Simulation summary

HISS predicts that WMoRh2 (space group #47) has an elastic Debye temperature of 493.3 K.
PET-OMat-S (machine-learned potential) gives Sn3SiGe4 (space group #8) (-3% [001] uniaxial strain) a volume of 27.6 Å³ per atom.
Experiment gives unstrained MgAl2O4 (Fd-3m) an electronic permittivity of 3 (from n squared). Experiment gives unstrained MgAl2O4 (spinel, Fd-3m) a refractive index of 1.719 (ceramic, at 546 nm). r²SCAN gives magnesium aluminate (space group #63) (+1.5% [100] uniaxial strain) a lowest optical phonon at the zone centre (negative if imaginary) of 111.1 cm⁻¹, a mean electronic relative permittivity of 3.101 and a long-wavelength refractive index (mean over directions) of 1.761.
GFN1-xTB (tight binding) gives GaAl2P2As (space group #156) ((0001)-plane biaxial strain: +0.75%) an energy relative to the unstrained cell of 1.009 meV/atom and a mean in-plane stress, positive in tension of 0.974 GPa.
PET-OMAD-S (machine-learned potential) predicts that InGa6As5Sb2 (space group #44) ((001) biaxial strain, ε_∥ = +2%, ε_⊥ = 0) has a lowest optical phonon at the zone centre (negative if imaginary) of 36.41 cm⁻¹.
r²SCAN gives La2YCu3O6 (space group C2/m) (remark: doubtful) an electron effective mass of 0.74 electron masses.
PBEsol gives Al2S2Se (space group Imm2) a volume of 22.3 Å³ per atom.
HSE12s gives In3AlAs4 (space group #160) (+0.8% [11-20] uniaxial strain) a calculated band gap of 0.85 eV.
DD-r2SCANH+SOC predicts that K3Ag3As2 (space group #166) has a calculated band gap of 1.96 eV.
r2SCAN+rVV10 predicts that SnSO (space group P21212) has a volume of 18.7 Å³ per atom.
PBEsol predicts that Ca5SeS3Te (space group Cm) has a calculated band gap of 1.80 eV.
PBEsol predicts that Zr3Pd4Bi2As2 (space group I-42m) has a shear modulus (Hill average) of 36.91 GPa, a Young's modulus (Hill average) of 99.62 GPa, an elastic constant C11 of 147.7 GPa, an elastic constant C12 of 88.23 GPa, an elastic constant C13 of 93.66 GPa and an elastic constant C33 of 145.5 GPa.
PBEsol predicts that hafnium disilicide (space group #63) (in the unit cell of NbSi2) has a density of states within about 0.2 eV of the Fermi level of 0.186 states/eV per atom.
r²SCAN gives La2AlGa (space group #38) a density of 5.388 g/cm³, a mean distance to the nearest neighbour of 2.950 Å, a lattice constant a of 4.284 Å, a lattice constant b of 4.644 Å, a lattice constant c of 11.60 Å and a mean distance from the Ga site to its 2 nearest neighbours of 2.624 Å.
PBEsol predicts that TiMo5Al2C4 (space group #156) has a bulk modulus of 222 GPa.
rev-vdW-DF2 predicts that Y2Ag3 (space group #139) has a density of states within about 0.2 eV of the Fermi level of 0.670 states/eV per atom.